DFT (PBE) gives AlGa2AsSb2(100) surface (Imm2, orthorhombic) (film 6.4 angstroms in thickness) a γ_surf of 0.54 J/m2.